First-principles data

[RPBE//rev-vdW-DF2] elementary step CH3C(CH3)CH3* → CH3CCH3* + CH3* on TiN(100) with mixed N/Ti termination (remark: not checked against measurements): Δ_rE for separately adsorbed species = 1.42 eV
[RPBE//rev-vdW-DF2] RhCl(CO)2(ads) → Rh(CO)2(ads) + Cl(ads) on Si-terminated RhSi(011) (MnP type, axes b < a < c) (remark: this method puts whole depositions too far uphill): Δ_rE for separately adsorbed species = -0.94 eV
[rev-vdW-DF2] elementary step CH3N(CH2)NH2* + * → CH2N(CH2)NH2* + H* on Ir(111) (remark: not checked against measurements): Δ_rE for separately adsorbed species = -0.21 eV
[PBE0-D3(BJ) on r2SCAN+rVV10 geometries] amorphous organosilicate dielectric (SiCOH) containing one -CH3 group per silicon atom (simulated as Si22C22O33H66), reaction Si-O + HCl → Si-Cl + H-O of one molecule with one Si-O bond, at one 1.64 Å bond picked for a low transition state, with the attacked Si bonded to O at 1.61, O at 1.64, O at 1.64 and C at 1.84 Å, and the leaving O to 2 Si at an angle of 127° to the bond (remark: the same calculation in r2SCAN+rVV10 missed its lab check on reaction energies; the glass is a bond-switching model): ΔE_rxn (vs. free molecule + empty glass, negative = favourable) = 0.10 eV
[optB88-vdW//rev-vdW-DF2] elementary step W(C2H5)F2* + * → W(C2H5)F* + F* on W(110) (remark: this method puts whole depositions too far uphill): Δ_rE for separately adsorbed species = -0.06 eV
[HSE06-D3(BJ)//r2SCAN+rVV10] Si(111) covered by 1 ML H (one per top Si atom), etch step (*Si)SiCl3 → *SiCl + SiCl2(g) (SiCl2 leaving; once the site has reacted with 2 HCl), in-plane supercell area: 1.15 nm2 (remark: not checked against measurements): reaction energy with the adsorbed products as the final state = 1.45 eV
[rev-vdW-DF2] reaction Al(iPr-amd)I* → Al(iPr-amd)* + I* on Al-terminated θ-CuAl2(001), iPr-amd: N,N'-diisopropylacetamidinate (remark: this method puts whole depositions too far uphill): Δ_rE for separately adsorbed species = 0.20 eV
[rev-vdW-DF2//r2SCAN+rVV10] amorphous Si2N2O terminated with 1.7 NH2, 3.4 OH and 3.4 NH groups per nm², etch step (*NH)2(*O)SiF + HF(g) → (*NH)2SiF2 + *OH (HF breaking the Si-O back bond), initial-state bond distances at the Si site: 1.59 Å to F, 1.64 Å to O, 1.69 and 1.71 Å to N, with the 1.64 Å bond breaking, surface cell of 1.18 nm² (remark: not checked against measurements; its edge-sharing tetrahedra may be unusually reactive; one patch of a glass that a learned potential made; one site of one small amorphous model; the surface is metastable, as it has a lower form): reaction energy from separated reactants to product = -0.64 eV
[rev-vdW-DF2] H2(ads) → 2 H(ads) on Cp-covered Rh(111) (1.3 Cp nm⁻²), periodic surface cell of 1.57 square nanometres (remark: not checked against measurements; it may split as it lands): Δ_rE for separately adsorbed species = -0.65 eV
[r2SCAN+rVV10//rev-vdW-DF2] the reaction CH3* → CH2* + H* on Mo(110) (remark: not checked against measurements): Δ_rE for separately adsorbed species = -0.32 eV
[ωB97M-V//r2SCAN+rVV10] H-covered Ge(110), reaction SiH2(g) + H* → SiH3* (insertion in a surface bond) at a surface Ge atom, 1.36 nm² cell (remark: not checked against measurements; a structure isn't fully relaxed): reaction energy relative to the separated reactants = -2.76 eV
[RPBE//rev-vdW-DF2] dissociation of adsorbed SiHBr3 into SiHBr2* and Br* on Si-terminated C54 TiSi2(111) (remark: not checked against measurements): Δ_rE for separately adsorbed species = -0.48 eV
[r2SCAN+rVV10] Cu(111) (clean surface), reaction HfCp(NMe2)3 → C11H22HfN3* + H* (by C-H scission; HfCp(NMe2)3 = (cyclopentadienyl)tris(dimethylamido)hafnium) at a full inhibitor layer of butyl(dimethylamino)dimethylsilane (bound by SiMe2(nBu)(NMe2) → SiC8H20N* + ½ H2; 1.3 per nm²), 1.48 nm² periodic slab model (remark: not checked against measurements; a product has no bond to the surface, and might desorb): ΔE_r for forming the adsorbed products from the non-interacting reactants = 0.30 eV
[r2SCAN+rVV10] low-cristobalite SiO2(101) carrying 4.9 single silanol (≡Si–OH) sites per nm², etch step (*O)2TiF2 + H2O(g) → (*O)TiF2(OH) + *OH (H2O breaking the Ti-O back bond; once the site has reacted with 1 HF; Ti in place of the reacting Si atom; the site also has a dative bond to *OH), lateral cell size: 1.63 nm² (remark: not checked against measurements; other bonds change too): energy change on forming the product from the separated reactants at the most favourable site identified = -0.07 eV
[r2SCAN+rVV10//rev-vdW-DF2] AlH3Cl* → AlH2Cl* + H* on the Al-terminated Al3Ta(110) surface (remark: this method puts whole depositions too far uphill): Δ_rE for separately adsorbed species = 0.09 eV
[rev-vdW-DF2] the reaction SiCl2N(C(CH3)(NCH3))(CH3)* → SiClN(C(CH3)(NCH3))(CH3)* + Cl* on Si-terminated NiSi2(111) (remark: not checked against measurements): Δ_rE for separately adsorbed species = -0.24 eV
[ωB97M-V//r2SCAN+rVV10] a-HfO2 (6.7 OH/nm²), reaction O-H* + HfCp2Me2 → O-Hf(C5H5)Me2* + CpH (HfCp2Me2 = bis(cyclopentadienyl)dimethylhafnium) at a full inhibitor layer of butanethiol (bound by BuSH + OH* → C4H9S* + H2O; 3.3 per nm²), 1.19 nm² periodic slab model (remark: not checked against measurements; a surface atom is drawn up, over an unknown barrier; one patch of a glass that a learned potential made; the separated products may be too high): overall energy change of reaction from isolated reactants to isolated products = 1.03 eV
[rev-vdW-DF2//r2SCAN+rVV10] AlN(0001) with 0.75 ML NH2 + 0.25 ML NH3 on the surface Al atoms, reaction N-H* + MoF6 → N-MoF5* + HF, 1.00 nm² periodic slab model (remark: not checked against measurements; other bonds change too; the polar slab has an unscreened field): ΔE_r for forming the adsorbed products from the non-interacting reactants = -1.35 eV, overall energy change of reaction from isolated reactants to isolated products = -0.79 eV, energy of desorption of the volatile product = 0.56 eV
[optB88-vdW//rev-vdW-DF2] CH3NH2* → CH2NH2* + H* on the Si-terminated NbSi2(10-12) surface (remark: not checked against measurements; the surface itself rearranges): Δ_rE for separately adsorbed species = -0.28 eV
[rev-vdW-DF2] surface reaction CH3C(CH)C(CH2)CH3* + O* ⟶ CH3C(C)C(CH2)CH3* + OH* on the Ru(10-15) slab (remark: not checked against measurements): Δ_rE for separately adsorbed species = -0.39 eV
[rev-vdW-DF2//r2SCAN+rVV10] amorphous Si3N4 with 4.3 NH2 and 4.3 NH per 100 Å² of surface, reaction [C2H3O2]* + Ru(tmm)(CO)3 → [C2H3O2]Ru(tmm)(CO)2* + CO (Ru(tmm)(CO)3 = tricarbonyl(trimethylenemethane)ruthenium) at a full inhibitor layer of acetic acid (bound by AcOH + NH2* → C2H3O2* + NH3; 4.3 per nm²), 1.16 nm² periodic slab model (remark: not checked against measurements; its edge-sharing tetrahedra may be unusually reactive; one patch of a glass that a learned potential made; the slab has a lower form): ΔE_r for forming the adsorbed products from the non-interacting reactants = 0.90 eV, overall energy change of reaction from isolated reactants to isolated products = 1.01 eV
[r2SCAN+rVV10] amorphous ZrO2 network, reaction Zr-O + NH3 → Zr-NH2 + H-O of one molecule with one Zr-O bond, at one 2.18 Å bond picked for a low product, with the attacked Zr bonded to 6 O, and the leaving O to 4 Zr at angles of 100°, 103° and 106° to the bond (remark: this method missed its lab check on reaction energies; a learned potential made the glass; other bonds change too; the search is unsure in glasses with a metal; the attacked bond doesn't fully break): ΔE_rxn (vs. free molecule + empty glass, negative = favourable) = -0.21 eV
[r2SCAN+rVV10//rev-vdW-DF2] *SiBrCH3 → *CH3 + *SiBr on the Si-terminated (10-12) facet of TaSi2 (remark: not checked against measurements): Δ_rE for separately adsorbed species = -0.44 eV
[RPBE//rev-vdW-DF2] reaction Al(N(CH3)2)2(Cp)* → Al(N(CH3)2)2* + (Cp)* on Al-terminated RuAl(100) (remark: this method puts whole depositions too far uphill): Δ_rE for separately adsorbed species = -0.29 eV